compound; symmetry; case; theory; remark; formation energy [eV per atom]
LiAsO₂; P4mm, #99; -; MACE-MPA-0+D3(BJ) (machine-learned potential); doubtful: it relaxed to a cell whose proportions differ from the given one's by over 8%; -1.53
B₂NAs; Cmm2, #35; -; PBE+D3; doubtful: it includes the strain energy of another functional's geometry; 0.09
GaAlNSb; R3m, #160; -; PBE; -; -0.07
Hf₄CN₃; Pm3̄m, #221; -; MACE-MPA-0 (machine-learned potential); -; -1.67
ScSbSeTe2; R3m; -; LDA; -; -0.80
Zn4SO7; F-43m; -; LDA; -; -1.26
AlGa₂N₂As; I4̄m2, #119; -; PBE+D3(BJ); -; -0.52
Ge4SSe7; C2; -; PBE; -; -0.26
VMo3N4; P-3m1; -; PBE; -; -0.57
Sb2SSeTe; R3m; -; revPBE+D3(BJ); doubtful: it includes the strain energy of another functional's geometry; -0.27
Ti2VC3; Immm; -; PET-OMAD-S (machine-learned potential); -; -0.82
Nb₂S₃Se; P6̄m2, #187; P6̄m2 atomic arrangement with 15% mixed pairs; PBE+D3(BJ); -; -1.08
TaSi7C8; P3m1; -; r2SCAN; doubtful: it includes the strain energy of another functional's geometry; -0.25
ZrSi₅Ge₆; P3m1, #156; -; PBE; -; 0.12
Pb2SnTiS6; Amm2; -; PBEsol; -; -0.58
MnCoNi; P3m1, #156; -; MACE-MPA-0 (machine-learned potential); -; 0.09